the reaction Ti(N(CH3)2)2Cl2* → Ti(N(CH3)2)2Cl* + Cl* on Al-terminated γ-TiAl(110) precovered with 7.3 Cl per nm², 1.37 nm² cell | rev-vdW-DF2 (remark: this method missed its lab check on clean surfaces' barriers; the layer has a lower arrangement that the search missed; the saddle has no imaginary mode on a rigid slab; the surface itself rearranges; counts from the reactant's rearranged layer; the top may be too high, as its layer is in a higher form than the reactant's; the search may have missed a lower arrangement of the layer; may include a further rebuilding of the surface; the layer is metastable; any barrier to entering the layer is left out) | apparent activation barrier, referenced to the gas-phase reactant: -0.31 eV
beta-Ga2O3 in C2/m, Be on Ga's site next to a vacancy of Ga, charge -1, spin 1/2, on the Ga site with 4 O at a mean 1.84 Å and the Ga site with 6 O at a mean 2.00 Å, about C1 symmetry, nucleus: Ga with 5 O at 1.86 to 2.05 Å, 2.72 Å from the atom with the most spin | DD-PBE0 on HSE06 geometries (remark: this charge is never the stable one; the ground state is unsure) | ⁶⁹Ga nuclear quadrupole coupling eQV_zz/h: 18.0 MHz | Voronoi atomic spin population ρ: 0.002 electrons
an extra Cl atom in amorphous Ru37Ta37N26, mean over cells, most stable site half filled in equilibrium with ideal Cl2 gas | RPBE on rescaled r2SCAN geometries (remark: not checked against measurements; a most stable site has a host atom moved to another place, and a lower one may have been missed; a site's energy may be too low, if the glass itself settled; a learned potential made the glass) | log₁₀[p_gas(25 °C)/bar]: 19.2 | log₁₀[p_gas(100 °C)/bar]: 17.2 | log₁₀[p_gas(400 °C)/bar]: 13.5
bare Mo(110), ordered monolayer of the carboxylic acid C7H5F9O2 (R-COOH → RCOO* + ½ H2, R = 1H,1H,2H,2H-perfluorohexyl), 2.86 molecules per nm², 1 per cell | optB88-vdW on rev-vdW-DF2 geometries (remark: not checked against measurements; noisy by about 0.05 eV) | substrate work function before coating: 4.84 eV
a-In-Ga-O (cation ratio In:Ga = 1:5), In atom (bonded to 5 O; to 6 O without the defect; 3.22 Å from the defect) at interstitial H (charge +1; as a hydroxyl; nearest metals Ga at 2.4 Å, Ga at 2.5 Å, Ga at 2.9 Å, In at 3.0 Å and Ga at 3.1 Å) | DFT (r2SCAN) (remark: not checked against measurements; a learned potential made the glass; includes a lasting rearrangement of the glass; without the cell's charged background, about 0.2 eV higher per unit of positive charge; with the core hole its sign may differ) | initial-state chemical shift of the In 1s binding energy from its mean in the defect-free film: 0.14 eV | initial-state chemical shift of the In 1s XPS binding energy from the same atom's defect-free value: 0.09 eV
tantalum(IV) carbide in Fm-3m, freestanding 0.47-nm-thick (110)-oriented thin film, 3 atomic layers | DFT (r2SCAN) (remark: not checked against measurements; magnetic here, unlike the bulk, perhaps spuriously) | E − E_bulk per atom at 0 K: 1.045 eV per atom | energy relative to bulk, normalised to the nominal surface area (T = 0 K): 3.56 J m-2
a-In-Zn-O (cation ratio In:Zn = 1:2), O atom (bonded to 2 In and 2 Zn; 3.46 Å from the defect) at an O vacancy (charge 0; the missing O was bonded to 2 In and 2 Zn; nearest metals In at 1.7 Å, Zn at 2.1 Å, Zn at 2.4 Å, In at 2.6 Å and Zn at 3.2 Å) | LAK on r2SCAN geometries (remark: such values missed their lab check; a learned potential made the glass; it may ionize in a larger cell) | ¹⁷O NMR quadrupolar coupling parameter C_Q: 1.63 MHz
amorphous SiO2 with 4.1 OH per nm², gain peak (mostly the antisymmetric Si-O stretch of O bonded to two Si) in the infrared difference spectrum (after less before, reacting groups only, field normal to the surface, 20 cm-1 line width) of the step O-H* + SiMe3(OMe) → O-SiMe2(OMe)* + CH4, 1.5 nm² cell | r2SCAN+rVV10 (remark: not checked against measurements; one small patch, and a learned potential made the glass; the product may have lower forms) | IR band strength gained per cell, quoted for a single line with the same peak height: 290 km/mol
perovskite CaTiO₃ with 2 K on the Ca site and 1 O vacancy in 8 formula units, lowest arrangement found, stress-free, space group Pm, pseudocubic axes a ≤ b ≤ c, single domain at 0 K and fixed strain | r2SCAN+rVV10 with PBEsol's Born charges and ε∞ (remark: this method missed its lab check; the perovskite cell's tilts and polarity may come from its cation order; a very soft mode makes the permittivity uncertain along one axis; functionals disagree over twofold along one direction; the cell is polar, so this may be a frozen ferroelectric's response; r2SCAN+rVV10 overestimates undoped CaTiO3's permittivity) | average static permittivity ⟨ε_s⟩: 245 | static relative permittivity along the a axis: 500 | ε_b(0): 118 | c-axis static κ: 114
reaction SiH₄* + F* → SiH₃* + HF* on Ir(211) precovered with 12.8 F per nm², 1.09 nm² cell | rev-vdW-DF2 (remark: this method missed its lab check on clean surfaces' barriers; the layer rearranges into a higher form than its reference, and a lower one may exist; an adsorbed state may be short-lived; a pose with a barely broken bond is lower; the products may have a lower form, or attract) | E_TS − E(separately adsorbed products): 1.70 eV
the aqueous cleavage of the Si-O bond of SiF3-OSiH3 (a cluster model of SiO2) by water, no further explicit waters, etchant at 1 mol/L, associative path | ωB97M-V/SMD//B3LYP-D4 (remark: this method missed its lab check) | electronic energy of the post-reactive complex measured from the reactants at infinite separation: -5.5 kJ/mol
rutile SnO2 in P42/mnm, Os on Sn's site, net spin 0 μB at charge +2 and 1 μB at charge +1, in a metastable form at charge +1 | hybrid DFT (HSE06) (remark: a lower electronic state was found; such values missed their lab check) | emission FWHM at 0 K for electron capture in charge state +2: 0.49 eV
initially bare β-Si₃N₄(10-10) surface at an adsorbed H coverage of 4.5 nm⁻², removal of one surface atom as NH3(g), 1.32 nm² cell | HSE06//r2SCAN+rVV10 (remark: not checked against measurements; a rebuilt layer, which a real surface needn't reach; an upper bound) | removal energy of the most easily removed site found, with surface species providing any ligands: 5.18 eV
the gas-phase oxidative addition MoCp(CO)(NO) + HBr → MoHCpBr(CO)(NO) | ωB97X-D3(BJ) (remark: the path may end in a higher isomer of the product) | interatomic distance of the former Br–H bond in the product: 3.98 Å | MBO(Br···H) for the cleaved bond in the product: 0.00 | r_Mo–Br (new bond, product geometry): 2.57 Å | BO_Mayer(Mo–Br) of the new bond in the product: 0.92 | r_Mo–H (new bond, product geometry): 1.68 Å | BO_Mayer(Mo–H) of the new bond in the product: 0.77
O interstitial near the o-Hf₀.₅Zr₀.₅O₂(100)/a-SiO₂ interface, 0.8 Å into the amorphous SiO2 from interface 2, bonded to 1 O + 1 Si at charge +2, bonded to 1 Hf + 2 Si at charge -2 | hybrid DFT (HSE06) (remark: one site in one model; a metastable level; this method missed its lab check) | thermodynamic transition level (0/-1) with respect to the valence band maximum of orthorhombic Hf₀.₅Zr₀.₅O₂: 3.36 eV | (0/-1) charge transition level relative to the o-Hf₀.₅Zr₀.₅O₂ CBM, measured downward: 2.20 eV | (0/-1) charge transition level above the a-SiO₂ VBM: 3.84 eV | (0/-1) charge transition level below the CBM of amorphous SiO₂: 3.64 eV
amorphous 5:1:3 indium-gallium-zinc oxide, O atom (bonded to 2 In and 2 Zn; 3.15 Å from the defect) at an O vacancy holding one H (charge -1; as H on metal; the missing O was bonded to 3 In and 1 Zn; nearest metals In at 2.0 Å, In at 2.0 Å, Zn at 2.3 Å, In at 2.5 Å and In at 3.7 Å) | HSE06 on r2SCAN geometries (remark: such values missed their lab check; a learned potential made the glass; it may ionize in a larger cell; metals trap two of the electrons, and in HSE06 such forms are almost never as stable as charge +1; the sign means little, as η is near 1) | ¹⁷O NMR quadrupolar coupling parameter C_Q: -2.74 MHz